Calculated properties

LAK on r²SCAN geometries predicts that an O atom (bonded to 1 In and 2 Ga; 2.07 Å from the defect) at an O vacancy (charge +2; the missing O was bonded to 1 In and 3 Ga; nearest metals In at 2.0 Å, Ga at 2.3 Å, Ga at 2.3 Å, Ga at 2.6 Å and Ga at 3.4 Å) in non-crystalline In–Ga–Zn oxide with [In]:[Ga]:[Zn] = 1:2:1 (remark: such values missed their lab check; a learned potential made the glass; includes a lasting rearrangement of the glass) has a quadrupole coupling C_Q of ¹⁷O of 5.51 MHz.
r²SCAN+rVV10 gives bare anatase TiO2(001) after bromine-for-oxygen substitution (5.5 O nm⁻² replaced, Br:O exchange ratio 2:1) (1.28 nm² cell) (remark: a rebuilt layer, which a real surface needn't reach; the starting surface has a lower form) a mean Bader charge before the modification (surface Ti bonded to 1 Br of the added atoms) of 2.32 e, a mean Bader charge after the modification (surface Ti bonded to 1 Br of the added atoms) of 2.24 e, a mean length of the intact back bonds to O before the modification (surface Ti bonded to 1 Br of the added atoms) of 1.958 Å and a mean length of the intact back bonds to O after the modification (surface Ti bonded to 1 Br of the added atoms) of 1.908 Å.
r²SCAN+rVV10 predicts that the reaction Si-H + H2S → Si-SH + H2 of one molecule with one Si-H bond in hydrogenated amorphous silicon, with 10% H (modelled as H12Si108) (at one 1.49 Å bond picked for a low transition state, with the attacked Si bonded to 1 H and 3 Si, and the leaving H to 1 Si) (remark: a learned potential made the glass; other bonds change too; some cells of the glass have a lower form) has a zero-point correction to the transition-state energy (relative to the free gas and the empty glass) of -0.04 eV.
PBEsol ΔSCF on HSE06 geometries gives an O atom (bonded to 3 Zr at 2.05 to 2.11 Å; 2.3 Å from the defect's centre; 1.6 Å into the amorphous ZrO2 from the interface) at an O vacancy (charge -1; spin moment 1 μB; 1.9 Å into the amorphous ZrO2 from the interface) in a stack of amorphous ZrO2 on amorphous Al2O3 (remark: atoms' shifts narrowly missed their lab check; one small model of the interface) an initial-state part of the O 1s shift (relative to the mean line inside the amorphous ZrO2 without the defect) of 0.02 eV and a final-state (screening) part of the O 1s shift (relative to the mean line inside the amorphous ZrO2 without the defect) of 0.02 eV.
DFT-HSE06 gives a S substitutional on As paired with an interstitial H atom in zinc blende GaAs (charge +1, spin 1/2, about C3v symmetry, nucleus: As with 4 Ga at 2.44 to 2.45 Å, 8.52 Å from the atom with the most spin, mean of 3 alike) (remark: this charge is never the stable one) a net spin on the atom (in its Voronoi cell) of 0.013 electrons, a net s spin on the atom (in its PAW sphere) of 0.001 electrons and a net p spin on the atom (in its PAW sphere) of 0.007 electrons.
rev-vdW-DF2//r²SCAN+rVV10 predicts that the reaction GeH3SiH3(g) → GeH3* + SiH3* (dissociative adsorption) at the two atoms of one dimer (bare Ge and bare Ge) on otherwise H-covered Ge(001)-2×1 (2.56 nm² cell) (remark: r2SCAN+rVV10 missed its lab check on barriers) has an activation barrier (from the adsorbed state) of 0.54 eV, a transition-state energy (relative to the separated reactants) of 0.04 eV, a reverse barrier of 1.80 eV and an overall barrier (largest rise from any state to a later one) of 0.54 eV.
transition-state theory on rev-vdW-DF2//r²SCAN+rVV10 gives the ligand transfer F* + SiF2Cl2 → Cl* + SiF3Cl, which hands Cl to a top La atom (originally bonded to 9 F) on (0001) facet of LaF3 (1.33 nm² cell) (remark: r2SCAN+rVV10 missed its lab check on barriers; a higher saddle may lie on the way; other bonds change too; the saddle covers only a later part of the step) a log10 of the rate of crossing the barrier in s⁻¹ (from the gas at 1 Torr, per free site, 150 °C) of 2.1, a log10 of the rate of crossing the barrier in s⁻¹ (from the gas at 1 Torr, per free site, 250 °C) of 1.7, a log10 of the rate of crossing the barrier in s⁻¹ (from the gas at 1 Torr, per free site, 350 °C) of 1.5, a log10 of the rate constant of crossing the barrier in s⁻¹ (from the adsorbed state, 150 °C) of 7.9, a log10 of the rate constant of crossing the barrier in s⁻¹ (from the adsorbed state, 250 °C) of 8.8 and a log10 of the rate constant of crossing the barrier in s⁻¹ (from the adsorbed state, 350 °C) of 9.4.
rev-vdW-DF2//r²SCAN+rVV10 gives initially unpassivated InP(110) with iodine adsorbed to an areal density of 4.1 atoms/nm² (1.47 nm² cell) (remark: a rebuilt layer, which a real surface needn't reach; r2SCAN+rVV10 missed its lab check on level shifts) a shift of the vacuum level from the unmodified surface (against the potential deep in the slab) of 0.81 eV.
LC-ωPBE-D3(BJ)/SMD//B3LYP-D4 gives Si–Si bond rupture in aqueous medium with F⁻ as the etching species (silicon represented by the cluster Si(SiH3)(OH)2–SiH3) (1 further explicit water, etchant at 1 mol/L, associative path) (remark: this method missed its lab check; with so few waters the separated reactants lie too high, so the etchant seems too reactive) a Gibbs energy of the reactant complex relative to the separated reactants (25 °C) of -9.9 kJ/mol, a Gibbs energy of the first transition state relative to the separated reactants (Si-F forms, 25 °C) of 13.2 kJ/mol, a Gibbs energy of the first intermediate relative to the separated reactants (adduct, 25 °C) of -2.6 kJ/mol, a Gibbs energy of the second transition state relative to the separated reactants (Si-Si breaks, 25 °C) of 17.1 kJ/mol, a Gibbs energy of the second intermediate relative to the separated reactants (with the bond broken and a new group on the center, 25 °C) of 8.6 kJ/mol and a Gibbs energy of the third transition state relative to the separated reactants (H transfer, 25 °C) of 11.6 kJ/mol.
ωB97X-D3(BJ) gives gaseous W(PH2)F5 a dipole moment of 1.79 D.
binary-encounter-Bethe (BEB) theory on G0W0 levels//ωB97X-D3(BJ) gives gaseous GaMe(SH) (name: methyl(sulfanyl)gallium) (remark: not checked against measurements) an electron-impact ionization rate coefficient (Maxwellian electrons, kT = 2 eV) of 6.2e-16 m³/s, an electron-impact ionization rate coefficient (Maxwellian electrons, kT = 3 eV) of 3.9e-15 m³/s, an electron-impact ionization rate coefficient (Maxwellian electrons, kT = 5 eV) of 2.1e-14 m³/s and an electron-impact ionization rate coefficient (Maxwellian electrons, kT = 10 eV) of 9.1e-14 m³/s.
DFT-r2SCAN gives P42/nmc-phase HfO2 whose cation sites are 12.5% Y and whose O sites are 3.12% vacant, the vacancies compensating the dopant (clamped to the polar phase's (001) plane at -2% biaxial strain, in its own lowest orientation, one quasi-random Hf28Y4O62 cell) (remark: not checked against measurements; the tetragonal cell is distorted, and is tetragonal only on average) a shortest edge of the pseudocubic cell of 4.967 Å, a middle edge of the pseudocubic cell of 5.156 Å and a longest edge of the pseudocubic cell of 5.188 Å.
DFT-HSE06 gives a Zn substitutional on Al paired with an O-site vacancy in corundum (Al2O3) (charge +2, spin 1/2, about C1 symmetry, nucleus: O with 3 Al at 1.87 to 2.02 Å and 1 Zn at 2.00 Å, with the most spin) an isotropic ¹⁷O hyperfine coupling a of -28.9 MHz, an axial ¹⁷O hyperfine coupling b (A∥ = a + 2b) of -34.3 MHz, a quadrupole coupling eQVzz/h of ¹⁷O of -4.60 MHz, a field-gradient asymmetry η of 0.51, a net spin on the atom (in its Voronoi cell) of 0.204 electrons and a net s spin on the atom (in its PAW sphere) of 0.005 electrons.
transition-state theory on r²SCAN+rVV10 predicts that Cr adatom on θ-TaN(0001) with 1 ML NH at the next N sites (remark: this method missed its lab check on barriers; the program warned about an electronic state; the slab's magnetism may be an artefact; an idealized termination; the prefactor is assumed, and may be tenfold off) has a rate per path of hopping in the easiest direction (25 °C) of 2e-05 s⁻¹, a rate per path of hopping in the easiest direction (100 °C) of 0.082 s⁻¹, a rate per path of hopping in the easiest direction (250 °C) of 1200 s⁻¹ and a rate per path of hopping in the easiest direction (400 °C) of 250000 s⁻¹.
HSE06 on r²SCAN geometries gives an In atom (bonded to 5 O; 2.57 Å from the defect) at interstitial H (charge -1; as a hydroxyl; nearest metals Ga at 2.5 Å, In at 2.6 Å, In at 2.7 Å, Ga at 2.8 Å and In at 3.5 Å) in amorphous oxide of In and Ga in the atomic ratio 2:1 (remark: such values missed their lab check, which had only other elements; a learned potential made the glass; it may ionize in a larger cell; metals trap two of the electrons, and in HSE06 such forms are almost never as stable as charge +1) a quadrupole coupling C_Q of ¹¹⁵In of -207 MHz.
r²SCAN+rVV10 with spin–orbit coupling gives an adatom of B on free-standing monolayer 2H-MoSe2 (remark: the same atoms are lower as another defect; such values missed their lab check) a transition level above valence band (+2/+1) of -0.67 eV, a transition level below conduction band (+2/+1) of 2.13 eV, a transition level relative to the vacuum level (+2/+1) of -6.15 eV, a transition level above valence band (+1/0) of 0.66 eV, a transition level below conduction band (+1/0) of 0.80 eV and a transition level relative to the vacuum level (+1/0) of -4.82 eV.